Computed values

[DFT (r2SCAN)] Ca2Fe3O7 (P21): total magnetic moment per atom = 0.00 μ_B/atom
[DFT-PBEsol] Co3ZnC (Pm-3m): bulk elastic modulus = 249 GPa
[hybrid DFT (HSE06)] Cu2SnO4 (I41/amd, tetragonal): calculated electronic band gap = 2.68 eV
[DFT (r2SCAN)] Sr4Nd4N2H7F7 (F-43m, cubic): density ρ = 4.93 g cm⁻³, E_hull (compound itself excluded from the hull) = 124 meV per atom
[the learned potential PET-MAD, at its own relaxed structure and not DFT's] Y2MgO4 (P21/m, monoclinic): volume V after geometry optimisation with a machine-learned force field = 14.71 Å^3/atom, formation energy ΔEf with structures relaxed and evaluated by a machine-learned interatomic potential = -3.472 eV per atom, MLIP energy above competing phases (MLIP-relaxed structures) = 163 meV per atom
[hybrid DFT (HSE06)] Cu2RuO5 (P2/m, monoclinic): formation enthalpy = -0.58 eV per atom
[r²SCAN+U+rVV10] CrC3O6 (Pnnn, orthorhombic): atomic volume = 16.4 Å^3/atom
[r²SCAN+rVV10] Y2SbO5 (P-1, triclinic): atomic volume = 13.6 Å^3/atom
[DFT (r2SCAN)] Sc2O3 (Cm): formation enthalpy = -3.74 eV per atom [observed: Sc2O3 (Ia-3): formation enthalpy = -1908 kJ/mol]
[DFT (r2SCAN)] CaZn2CoTe4 (Pnma): total magnetic moment per atom = 0.00 μ_B/atom
[hybrid DFT (HSE06)] Sc2RhIr11Sn2B2 (Pmm2, orthorhombic): calculated electronic band gap = 0.00 eV
[DFT (r2SCAN)] GaRuO4 (Cmmm, orthorhombic): maximum atomic magnetic moment μ_max = 1.51 μB, magnetization = 0.00 T, magnitude of the spin polarisation of the Fermi-level density of states = 0.00 %, energy by which FM order is favored over the best competing order = -31 meV per magnetic atom
[DFT-PBEsol] HfFeGaH(001) surface (P4/nmm, tetragonal): work function = 4.13 eV
[DFT (r2SCAN)] ordered Sn0.8Si0.2 (P-3m1, trigonal): formation enthalpy = 0.29 eV per atom
[r²SCAN+rVV10] Bi4As2S3 (P-3m1, trigonal): formation enthalpy = -0.21 eV per atom
[r²SCAN+rVV10] zinc-blende LiI (F-43m): shear modulus G = 5 GPa, Young's modulus E = 15 GPa [observed: LiI (NaCl structure, Fm-3m): shear modulus = 10.89 GPa (polycrystal, 298 K, Voigt-Reuss-Hill average of single-crystal constants, from single-crystal elastic constants), Young's modulus = 27.45 GPa (polycrystal, 298 K, Voigt-Reuss-Hill average of single-crystal constants, from single-crystal elastic constants)]
[r²SCAN+rVV10] Ag2InSbO6 (P-1, triclinic): formation enthalpy = -1.12 eV per atom
[DFT (r2SCAN)] HfTi2Cr3Ge3 (Pnma, orthorhombic): density ρ = 7.60 g cm⁻³, E_hull (compound itself excluded from the hull) = 26 meV per atom, cohesion energy = 4.66 eV per atom, DOS(EF) = 0.47 per eV per atom
[hybrid DFT (HSE06)] BaFeN (Cmcm, orthorhombic): calculated electronic band gap = 0.29 eV
[DFT (r2SCAN)] Fe5SiB2(111) surface (I4/mcm, tetragonal): surface energy γ = 2.47 J m⁻²
[r²SCAN+rVV10] MgCoS2 (P21/m, monoclinic): density ρ = 3.71 g cm⁻³, E_hull (compound itself excluded from the hull) = 87 meV per atom, cohesion energy = 4.25 eV per atom, DOS(EF) = 0.25 per eV per atom
[DFT (r2SCAN)] CsCl-type TiCo(110) surface: work function = 4.17 eV
[r²SCAN+U] MnTe6O13 (R-3), (3-1-24) surface (remark: perhaps lowered by a distortion): surface energy γ = 0.40 J m⁻²
[DFT (r2SCAN)] SrInN (Cmcm, orthorhombic), spin-paired calculation: formation enthalpy = -0.64 eV per atom